Simulation summary

PBE predicts that LuCuSe2 [P21/c] (compare: mixture) has a volume per atom (PBE) of 20.69 Å^3/atom and a formation energy (DFT-PBE) of -1.118 eV per atom.